First-principles data

| Crystal | Case | Method | Remark | Oxygen-17 quadrupolar coupling C_Q [MHz] |
|---|---|---|---|---|
| InGaZnO4 quenched into the amorphous state at 270 K ps⁻¹ | O atom (bonded to 1 In, 1 Ga and 1 Zn at 1.85 to 2.15 Å), defect-free quenched configuration #5 | HSE06 on r²SCAN geometries | such values missed their lab check; a learned potential made the glass | 4.69 |